RPBE run on missing O atom near the interface of a GeO2 film on Ge(001), 0.6 Å into the amorphous GeO2 from interface 1, total charge 0, reaction: Ge-Ge + HF → Ge-F + H-Ge (remark: one path at one site in one model; the bonds that change differ from those named; may include a change elsewhere in the stack; not checked against measurements) finished: forward energy barrier = 0.72 eV
r2SCAN+rVV10 run on SF6 adsorbed on Mo(110), with half a layer of O in threefold hollows (2×1), coverage 0.89 per nm², reacted: split into SF3 (on O) and 3 × F (on Mo), 3 S-F bonds opened (remark: not checked against measurements; other products may be lower) finished: energy of reactive adsorption from the gas phase, negative for exothermic adsorption = -4.49 eV